{"compound": "In4Ni(110)", "space_group": "Ccce", "system": "10.9 Å thick film", "method": "GGA-PBEsol", "surface energy [J/m2]": 0.77}
{"compound": "β-BiKS2(11-20)", "system": "10.4 Å thick film", "method": "PET-OMat-S (machine-learned potential)", "surface energy [J/m2]": 0.41}
{"compound": "Li2Si(11-20)", "space_group": "R-3m", "system": "8.6 Å thick film", "method": "GGA-PBEsol", "surface energy [J/m2]": 0.65}
{"compound": "rutile GeO2(001)", "system": "4.3 Å thick film", "method": "r²SCAN", "remark": "doubtful: it includes the strain energy of another functional's geometry", "surface energy [J/m2]": 2.61}
{"compound": "AlB3P2As2(11-20)", "space_group": "R3m", "system": "6.8 Å thick film", "method": "PET-OMAD-S (machine-learned potential)", "surface energy [J/m2]": 1.17}
{"compound": "HfTiCN(110)", "space_group": "P4/mmm", "system": "6.8 Å thick film", "method": "GGA-PBE", "surface energy [J/m2]": 1.34}
{"compound": "double perovskite TiLa2MgO6(010)", "system": "5.6 Å thick film", "method": "GGA-PBEsol", "surface energy [J/m2]": 1.12}
{"compound": "NbTaTiC3(110)", "space_group": "I4mm", "system": "6.7 Å thick film", "method": "PET-MAD-S 1.6 (machine-learned potential)", "surface energy [J/m2]": 1.72}